Computed values

| compound | case | functional | remark | ΔE_FS vs. neutral site + HF(g) [eV] |
|---|---|---|---|---|
| O vacancy near the SiO2/Si0.5Ge0.5(001) interface, Si0.5Ge0.5 coherently strained to Si | 2.0 Å into the amorphous SiO2 from interface 1, total charge 0, reaction: Si-Si + HF → Si-F + H-Si | HISS | one path at one site in one model; an end point may not be fully relaxed; the path dips below its end; the products have a lower arrangement; not checked against measurements | -0.82 |
| oxygen vacancy (V_O) in the vicinity of the Si4O5N2/Si(001) interface | 4.7 Å into the amorphous Si4O5N2 from interface 1, total charge 0, reaction: among the atoms of Si-Si + HF, a step that breaks F-H and forms Si-H and Si-F | r2SCAN | one path at one site in one model; may include a change elsewhere in the stack; the products have a lower arrangement; not checked against measurements | -3.84 |